Simulation summary

a-SiO₂ slab with 4.1 surface OH per nm², reaction O-H* + Ir(MeCp)(chd) → O-Ir(MeCp)(chd·H)* (Ir(MeCp)(chd) = (1,3-cyclohexadiene)(methylcyclopentadienyl)iridium) at a full inhibitor layer of (dimethylamino)trimethylsilane (bound by SiMe3(NMe2) + H* → SiC3H9* + C2H7N; 2.8 per nm²), less one molecule per cell,, 1.45 nm² supercell, gas pressure 10 Pa / transition-state theory on optB88-vdW//r2SCAN+rVV10 (remark: not checked against measurements; one patch of a glass that a learned potential made; the product can fall back, so it assumes a further step that takes 1 s; the slab has a lower form; with estimated vibrations) / log10(r_net / s⁻¹) per site at 150 °C, competing reactions neglected -20.3 / log10(r_net / s⁻¹) per site at 250 °C, competing reactions neglected -19.4 / log10(r_net / s⁻¹) per site at 350 °C, competing reactions neglected -18.7